orthorhombic Bi4 Cl1 I3 O4 [Amm2] was studied in r2SCAN+rVV10, where its atomic volume equals 23.5 A^3/atom.